Calculated properties

Al6Mn (Cmcm, orthorhombic), Au-on-Al substitution (Au_Al) (site 1 of 3), 1 of 24 replaced / WC / density of electronic states g(E) within roughly 0.4 eV on either side of the Fermi level 0.422 states/eV per atom
Zr7CN6 (C2/m, monoclinic), neutral N vacancy (V_N) (site 1 of 3), 42 atoms/cell / HSE06 hybrid DFT / density of electronic states g(E) within roughly 0.4 eV on either side of the Fermi level 0.271 states/eV per atom
NiAuZn6 (P4/mmm), neutral O interstitial, 32-atom cell / DFT (PBEsol) / density of electronic states g(E) within roughly 0.4 eV on either side of the Fermi level 0.292 states/eV per atom
Ga2In2IrSr (Pmma, orthorhombic) / BLYP / density of electronic states g(E) within roughly 0.4 eV on either side of the Fermi level 0.297 states/eV per atom
MgV2O4 (I41/amd), Sb substituting for V, 1 in 8 / HSE06 hybrid DFT / density of electronic states g(E) within roughly 0.4 eV on either side of the Fermi level 0.032 states/eV per atom / spin polarization near E_F -28.31 % / net spin magnetic moment per cell 4 μ_B / maximum spin magnetic moment on a single atom 1.937 μ_B
Ga4Au3PdBa2 (P-4m2, tetragonal), neutral Ga vacancy (V_Ga) (site 1 of 3), 30 atoms/cell / BEEF-vdW / density of electronic states g(E) within roughly 0.4 eV on either side of the Fermi level 0.562 states/eV per atom
NbW2Mo5 (I4/mmm), neutral Mo-on-W antisite, 32-atom cell / rev-vdW-DF2 / density of electronic states g(E) within roughly 0.4 eV on either side of the Fermi level 0.515 states/eV per atom
Pd2Ca3 (R-3, rhombohedral) / DFT (PBEsol) / density of electronic states g(E) within roughly 0.4 eV on either side of the Fermi level 0.429 states/eV per atom